Computed values

1. RhCo$_4$ intermetallic (No. 71), (010) surface plane, d$_{slab}$ = 3.5 Å: MACE-MPA-0 (machine-learned potential) surface energy 2.38 J/m2
2. manganese iron telluride (MnFeTe$_2$) (No. 164), (11-20) surface plane, d$_{slab}$ = 6.1 Å: DFT (PBEsol) largest spin moment on one atom 3.462 μB
3. Na2Te (Fm-3m), (111) surface, 4.1 Å film: DFT-LDA ionization energy 4.36 eV
4. HfZrO4 (P-4m2), neutral Hf vacancy, under +2.4% of biaxial strain in the (001) plane, 48-atom cell, from the pure elements: DFT-LDA defect formation energy 16.94 eV